{"formula": "Ba₆CoSc₂Ta₃O₁₈", "sg": "P6̄m2", "case": "(101̄3) face, spin polarization neglected", "xc": "r2SCAN+rVV10", "remark": "may be polar", "surface energy [J/m^2]": 1.7}
{"formula": "gallium(III) selenide", "sg": "C2/m", "case": "temperature: 900, bands: hse06, carriers: holes, doping: 19", "xc": "strained cells' levels (r2SCAN, without spin-orbit coupling)", "hole deformation potential [eV]": 1.4}
{"formula": "NdNiGe₃", "sg": "Cmmm", "xc": "r2SCAN meta-GGA", "mean atomic volume [A^3/atom]": 19}
{"formula": "WMoS₄", "sg": "P6̄m2", "case": "temperature: 300", "xc": "Boltzmann equation in r2SCAN+rVV10", "direction-averaged lattice thermal conductivity κ_L at 300 K from dispersion-corrected r2SCAN [W m⁻¹ K⁻¹]": 95.4, "lattice thermal conductivity along the least conductive direction at 300 K (BTE, r2SCAN) [W m⁻¹ K⁻¹]": 1.75, "lattice thermal conductivity anisotropy ratio κ_max/κ_min at 300 K (BTE, r2SCAN)": 81.27, "average phonon broadening relative to mode frequency at 300 K from the BTE with the r2SCAN functional [%]": 0.20, "proportion of κ_L due to wave-like phonon tunnelling at 300 K (Boltzmann equation, r2SCAN) [%]": 0.00}
{"formula": "MgBe₂AlN₃", "sg": "R3m", "xc": "r2SCAN with the gap of HSE06, with independent particles", "maximum principal long-wavelength index of refraction": 2.12, "Wemple–DiDomenico oscillator energy [eV]": 10.5}
{"formula": "BeSiP2", "sg": "Pca21", "xc": "r2SCAN meta-GGA", "static dielectric constant κ": 10}
{"formula": "Na₄Tl₄Al₆Si₆O₂₄BrF", "sg": "P23", "case": "temperature: 300", "xc": "Boltzmann equation in the hybrid HSE06", "HSE06-BTE ⟨κ_l⟩ at 300 K [W m⁻¹ K⁻¹]": 1.18, "HSE06 Boltzmann-transport lattice thermal conductivity κ_l along the poorest-conducting direction at 300 K [W m⁻¹ K⁻¹]": 1.18, "max/min LTC anisotropy at 300 K (DFT-HSE06 + BTE)": 1.00, "mean phonon Γ/ω (HSE06, 300 K) [%]": 5.0, "proportion of κ_lat carried by interband phonon tunnelling at 300 K in HSE06 [%]": 52}
{"formula": "Be₂AlPSe₂", "sg": "P6₃mc", "case": "(213̄0) face", "xc": "r2SCAN meta-GGA", "surface energy [J/m^2]": 0.7}